First-principles data

1. InSSb (Cm), hole transport: HSE06+SOC S (900 K, doping 1e+18 cm⁻³) 624 uV/K, S (900 K, doping 1e+19 cm⁻³) 429 uV/K, S (900 K, doping 1e+20 cm⁻³) 235 uV/K, S (900 K, doping 1e+21 cm⁻³) 88 uV/K
2. MgO8S2Sn (C2/m), hole transport: r²SCAN+SOC S (300 K, doping 1e+18 cm⁻³) 662 uV/K, S (300 K, doping 1e+19 cm⁻³) 464 uV/K, S (300 K, doping 1e+20 cm⁻³) 270 uV/K, S (300 K, doping 1e+21 cm⁻³) 98 uV/K
3. CoCrO4 (Cmcm), at T = 600 K: r²SCAN+U lattice heat conductivity 4.1 W/(m K), κ_L (isotopically pure) 4.1 W/(m K), lattice thermal conductivity including grain-boundary scattering (100 nm grains) 3.3 W/(m K), phonon thermal diffusivity 1.3 mm²/s, C_V/V 3.14 MJ/(m³ K), heat-capacity-weighted mean anharmonic linewidth relative to frequency (%) 3.9
4. CoSiSr (P4/nmm): r²SCAN Tc with μ* = 0.10 0.00 K, Tc with μ* = 0.16 0.00 K
5. BaCu2Se2 (Pnma): r²SCAN hole effective mass in the Fröhlich model 0.62 m₀, Fröhlich effective mass for electrons 0.23 m₀
6. alpha-Sr2V2O7 (P-1): r²SCAN constant-volume specific heat (Cv, 298 K) 0.530 J g⁻¹ K⁻¹
7. GeSe4Sr2 (P2_1): r²SCAN+rVV10 and r²SCAN (remark: signs depend on the cell's orientation) piezoelectric modulus d14 0.0 pC/N, piezoelectric modulus d16 3.6 pC/N, piezoelectric modulus d21 -3.8 pC/N, piezoelectric modulus d22 18.0 pC/N, piezoelectric modulus d23 -3.9 pC/N, piezoelectric modulus d25 -3.2 pC/N
8. GaAl3Sb4 (P-43m): r²SCAN and r²SCAN+rVV10 low-frequency dielectric constant 12.5
9. AsAuSe (Pca2_1), at T = 300 K: r²SCAN+rVV10 50% quantile of the κ_L-weighted phonon frequency distribution for a 100 nm grain size 47 cm⁻¹, 90% quantile of the κ_L-weighted phonon frequency distribution for a 100 nm grain size 90 cm⁻¹
10. Ni2Ta (I4/mmm): r²SCAN intrinsic resistivity at 300 K 18.0 μΩ·cm
11. RbS2Sc (R-3m), hole transport: HSE06+SOC S (900 K, doping 1e+18 cm⁻³) 689 uV/K, S (900 K, doping 1e+19 cm⁻³) 491 uV/K, S (900 K, doping 1e+20 cm⁻³) 296 uV/K, S (900 K, doping 1e+21 cm⁻³) 120 uV/K
12. Cu3Mg2Si (P6_3/mmc): r²SCAN plasma energy ħω_p 5.4 eV, rms Fermi velocity 0.87 ×10⁶ m/s, total DOS at the Fermi level (both spins) 0.21 per eV per atom, electron–phonon mass-enhancement parameter λ 0.20, transport electron-phonon coupling constant 0.19, phonon energy at 50% of the integrated transport EPC strength λ_tr 26 meV